Calculated properties

body-centered cubic Ra; r2SCAN; L* value 84; CIE 1976 a* coordinate -8; CIE b* 3; CIELAB chroma 8
Au6GeBi2 [P-3m1]; r2SCAN; enthalpy of formation 0.10 eV atom⁻¹
Nd3BiO4Cl4 [Pmm2]; r2SCAN shifted to the HSE06 gap; real part of the refractive index for E ∥ a at 589 nm 2.13; RI at 589 nm (along b) 2.13; refractive index along the c axis at 589 nm 2.07
MgWF6 [R-3]; GW (G₀W₀@r2SCAN); computed band-gap energy 4.16 eV
BaGaF6 [R-3m]; r2SCAN; elastic modulus c11 84.6 GPa; elastic modulus c12 68.9 GPa; elastic modulus c13 30.4 GPa; elastic modulus c33 119 GPa; elastic modulus c44 18.3 GPa; elastic modulus c14 -8.8 GPa
C15H23NO [C2]; r2SCAN+rVV10; K_0 10 GPa
Sc4Ir2Ag [R-3m]; r2SCAN; shear modulus G 41.1 GPa; modulus of elasticity 111 GPa; negative ratio of transverse to axial strain 0.35; mass density 8.24 g/cc; modulus of hydrostatic compression 120 GPa; universal anisotropic index 0.50
HfZr3BN3 [Pm-3m]; r2SCAN; orbital-resolved DOS at E_F for Hf 5d (eV⁻¹ per Hf atom) 0.52; orbital-resolved DOS at E_F for Zr 4d (eV⁻¹ per Zr atom) 0.36; orbital-resolved DOS at E_F for B 2p (eV⁻¹ per B atom) 0.31; orbital-resolved DOS at E_F for N 2p (eV⁻¹ per N atom) 0.097
C3H7FeN2O2S [P-1]; r2SCAN+rVV10; enthalpy of formation -0.21 eV atom⁻¹
MgCuAu3 [C2/c]; r2SCAN; orbital-resolved DOS at E_F for Cu 3d (eV⁻¹ per Cu atom) 0.094; orbital-resolved DOS at E_F for Au 5d (eV⁻¹ per Au atom) 0.065
Tl2SrMgF6 [C2/m]; r2SCAN; electron effective mass m_n* (density of states) 0.53 mₑ; effective DOS N_c (T = 300 K) 9.8e+18 cm⁻³; energy of the next conduction band above the lowest one 1.14 eV; hole effective mass m_h* 1.9 mₑ; m_dh* 6.0 mₑ; N_v at room temperature 3.7e+20 cm⁻³
C13H14Br2 [P-1]; r2SCAN+rVV10; elastic modulus c11 16.9 GPa; elastic modulus c12 8.6 GPa; elastic modulus c13 3.4 GPa; elastic modulus c22 14.4 GPa; elastic modulus c23 5.3 GPa; elastic modulus c33 17.5 GPa